Computed values

When the short-circuited TiN(111)/Pca2_1-Hf0.5Zr0.5O2(001)/TiN(111) heterostructure with each electrode terminated by its Ti plane (8 cation planes thick, ordered alloy, rock-salt TiN strained to fit the film, abrupt single-domain model, polarization counted from cubic fluorite, with 1/2 F added for each outermost cation at its top interface, polarized away from the top interface) is calculated with PBEsol on r2SCAN+rVV10 geometries (remark: not checked against measurements; the reference film became distorted at an interface; includes any change in the interface's reconstruction), the energy change from the stoichiometric interface (relative to F2 at 0 K, uncorrected) is -4.39 eV per F added.